DFT results

Calculations on interstitial Ir in amorphous MgAl2O4 (charge +1, mean over cells' lowest sites) with DFT-r2SCAN (remark: a learned potential made the glass) yield a Bader charge of Ir of 0.15 e and a net spin moment of 0.0 μB.
Calculations on an In atom (neighbours O at 2.09, 2.10, 2.14, 2.21 and 2.22 Å; nearest metal Ga at 2.99 Å; 3.76 Å from the defect) at an O vacancy with one H 3.1 Å away (charge 0; as H on metal; the missing O was bonded to 1 In, 1 Ga and 1 Zn; the metals nearest to the vacant site are In at 1.7 Å, Zn at 2.2 Å, Zn at 3.2 Å, In at 3.4 Å and Ga at 3.4 Å) in a-InGaZnO4 at a low density of 4.75 g/cm³ with LAK on r2SCAN geometries (remark: a learned potential made the glass; this form is never the stable one in HSE06) yield a net s spin on the atom (in its PAW sphere) of 0.004 electrons, a net p spin on the atom (in its PAW sphere) of 0.002 electrons and a net d spin on the atom (in its PAW sphere) of 0.000 electrons.